B2GP-PLYP-D3(BJ)//ωB97X-D3(BJ) gives the gas-phase dissociative electron attachment e⁻ + GaMe2(vinyl) → GaMe2⁻ + C2H3 (remark: not checked against measurements) a 0 K thermochemical threshold energy of 2.70 eV.
CCSD(T)//ωB97X-D3(BJ) gives the gas-phase dissociative ionization e⁻ + AuCl(NH3) → Au(NH3) + Cl⁺ + 2 e⁻ (remark: not checked against measurements) a 0 K thermochemical threshold energy of 17.26 eV.
r2SCAN-D4//ωB97X-D3(BJ) gives the gas-phase electron-impact dissociative ionization e + GaBrI → GaI⁺ + Br + 2e (remark: not checked against measurements) a 0 K thermochemical threshold energy of 10.96 eV.
PBE0-D3(BJ)//ωB97X-D3(BJ) gives the gas-phase DI process e⁻ + GeH2(OH)2 → 2e⁻ + GeH2(OH)⁺ + OH (remark: not checked against measurements) a 0 K thermochemical threshold energy of 11.85 eV.